AgLi2AsS4 (I-42m)
functional: DFT-PBEsol
remark: without LO-TO splitting
highest-frequency Γ mode without LO–TO splitting: 403 1/cm

Co7V3 (C2/m)
functional: MEAM (force field)
remark: without LO-TO splitting
highest-frequency Γ mode without LO–TO splitting: 234 1/cm

Al2GeO5 (Cmcm)
functional: rigid-ion Morse (force field)
remark: doubtful: it relaxed to a cell whose proportions differ from the given one's by over 8%; without LO-TO splitting
highest-frequency Γ mode without LO–TO splitting: 968 1/cm

TiTaMnIr (F-43m)
functional: DFT-PBEsol
remark: without LO-TO splitting
highest-frequency Γ mode without LO–TO splitting: 243 1/cm

CoNiCu (P4/nmm)
functional: EAM (force field)
remark: without LO-TO splitting
highest-frequency Γ mode without LO–TO splitting: 308 1/cm

MnRhCoGa (F-43m)
functional: MACE-MPA-0 (machine-learned potential)
remark: without LO-TO splitting
highest-frequency Γ mode without LO–TO splitting: 213 1/cm

CoFeBaP2 (I-4m2)
functional: DFT (r2SCAN)
remark: without LO-TO splitting
highest-frequency Γ mode without LO–TO splitting: 412 1/cm

RuTi5 (P4/mmm)
functional: DFT-PBEsol
remark: without LO-TO splitting
highest-frequency Γ mode without LO–TO splitting: 311 1/cm

ZnAlNO (Pca21)
functional: MACE-MPA-0 (machine-learned potential)
remark: without LO-TO splitting
highest-frequency Γ mode without LO–TO splitting: 719 1/cm

CdPb2S2Se (P1)
functional: DFT-PBEsol
remark: doubtful: it relaxed to a cell whose proportions differ from the given one's by over 8%; without LO-TO splitting
highest-frequency Γ mode without LO–TO splitting: 256 1/cm

HfTe4 (P4/mcc)
functional: DFT-PBEsol
remark: without LO-TO splitting
highest-frequency Γ mode without LO–TO splitting: 170 1/cm

SrGaBi (Pnma)
functional: MACE-MPA-0 (machine-learned potential)
remark: without LO-TO splitting
highest-frequency Γ mode without LO–TO splitting: 162 1/cm

AgCa2 (Pnma)
functional: DFT-PBEsol
remark: without LO-TO splitting
highest-frequency Γ mode without LO–TO splitting: 169 1/cm

SnSe5 (C2/m)
functional: rVV10
remark: without LO-TO splitting
highest-frequency Γ mode without LO–TO splitting: 237 1/cm

Rh6VTi5 (Immm)
functional: PET-OMat-S (machine-learned potential)
remark: without LO-TO splitting
highest-frequency Γ mode without LO–TO splitting: 292 1/cm

WP4 (C2/c)
functional: DFT-PBEsol
remark: without LO-TO splitting
highest-frequency Γ mode without LO–TO splitting: 537 1/cm

RuPt4Pd3 (I4/mmm)
functional: DFT-PBEsol
remark: without LO-TO splitting
highest-frequency Γ mode without LO–TO splitting: 219 1/cm

NiPtCo2Fe2 (P-3m1)
functional: PET-OMat-S (machine-learned potential)
remark: without LO-TO splitting
highest-frequency Γ mode without LO–TO splitting: 267 1/cm

Fe3AlGe (R-3m)
functional: DFT-PBEsol
remark: without LO-TO splitting
highest-frequency Γ mode without LO–TO splitting: 389 1/cm

IrNbMg2 (F-43m)
functional: DFT-PBEsol
remark: without LO-TO splitting
highest-frequency Γ mode without LO–TO splitting: 347 1/cm

SnAu2Sb2 (R-3m)
functional: PET-OMat-S (machine-learned potential)
remark: without LO-TO splitting
highest-frequency Γ mode without LO–TO splitting: 109 1/cm

Ca2Pd3 (P4/mbm)
functional: MACE-MPA-0 (machine-learned potential)
remark: without LO-TO splitting
highest-frequency Γ mode without LO–TO splitting: 232 1/cm

Al5CoIr4 (P4/mmm)
functional: DFT (r2SCAN)
remark: without LO-TO splitting
highest-frequency Γ mode without LO–TO splitting: 462 1/cm

Bi2In4Ba (P42/mnm)
functional: PET-MAD-S 1.6 (machine-learned potential)
remark: without LO-TO splitting
highest-frequency Γ mode without LO–TO splitting: 108 1/cm